Q: What does r²SCAN+rVV10 give for C$_{15}$H$_{10}$N$_2$O$_2$S in Cc?
A: The volume is 10.7 Å³ per atom.